Simulation summary

hydroxylated m-ZrO2(-111) slab carrying 4.5 bridging OH per nm², MoO2Cl2 adsorbed on a full inhibitor layer of aniline (bound by aniline + OH* → C6H6N* + H2O; 2.3 per nm²), less one molecule per cell,, 1.33 nm² of surface per supercell
functional: HSE06-D3(BJ)//r2SCAN+rVV10
remark: not checked against measurements; includes a rearrangement of the surface
molecular adsorption energy, E(surface + molecule) − E(surface) − E(molecule): -2.31 eV

m-HfO2, defect pair of a substitutional F impurity at the O site and interstitial N (F_O–N_i), charge +1, spin 1/2, on the O site with 3 Hf at a mean 2.08 Å, about C1 symmetry, nucleus: O with 3 Hf at 2.04 to 2.14 Å, 2.5 Å from the atom with the most spin
functional: DD-PBE0 on HSE06 geometries
remark: this charge is never the stable one
¹⁷O A_iso: -14.8 MHz
axial component of the ¹⁷O hyperfine tensor, (A∥ − A_iso)/2: -9.24 MHz
Voronoi spin population of the atom: 0.052 electrons